First-principles data

r2SCAN+rVV10 run on clean (100) surface of silicon with p(2×2) ordering of buckled dimers, O atom (in C5MoO5; bonded to C; O-C 1.14 Å) of reacted Mo(CO)6 (split into C5MoO5 (on Si) and CO (on Si)), surface coverage 0.85 nm⁻² (remark: other products may be lower) finished: height h above the top non-H atom of the adsorbate-free slab = 3.6 Å